Al2GaCd2 (No. 10) by r²SCAN -> average nearest-neighbor distance at the 13-coordinate Cd site 3.090 Å